DFT results

DFT (LDA) gives silicon monosulfide (SiS) (space group Cmc2_1) (+3% biaxial strain in the (010) plane) (remark: doubtful: the cell's symmetry or starting geometry may have kept it from a lower structure) an atomic volume of 21.3 Å³/atom.

DFT (r2SCAN) predicts that CsRb2Ir3Te6 (space group Cm) has an atomic volume of 30.1 Å³/atom.

EAM (force field) predicts that Ti3Cu2 (space group I4/mmm) has a bulk elastic modulus of 107 GPa.

rVV10 predicts that WSnS4 (space group Cm) has a ΔH_f of -0.42 eV per atom.